Calculated properties

| formula | symmetry | method | result |
|---|---|---|---|
| HfSn2O6 | P42/mnm | DFT (r2SCAN) | magnetic moment per atom 0.00 Bohr magnetons per atom |
| (100)-oriented orthorhombic RuSiSe surface | #31 | DFT (r2SCAN) | γ_surf 1.20 J/m² |
| CaY2Cu15 | P6/mmm | DFT (r2SCAN) | magnetic moment per atom 0.00 Bohr magnetons per atom |
| tetragonal Zn2AsI | #122 | hybrid DFT (HSE06) | computed direct band gap 2.24 eV; computed SOC-corrected band gap 2.04 eV |